DFT results

formula; system; method; remark; ¹⁷O NMR quadrupolar coupling parameter C_Q [MHz]
InGaZnO4 in the amorphous state; "O atom (bonded to 1 In, 1 Ga and 1 Zn; to 1 In, 1 Ga and 2 Zn without the defect; 2.72 Å from the defect) at interstitial H (charge +1; as a hydroxyl; nearest metals Zn at 2.5 Å, In at 2.6 Å, Ga at 3.0 Å, In at 3.0 Å and In at 3.2 Å)"; HSE06 on r2SCAN geometries; "such values missed their lab check; a learned potential made the glass; includes a lasting rearrangement of the glass"; 6.07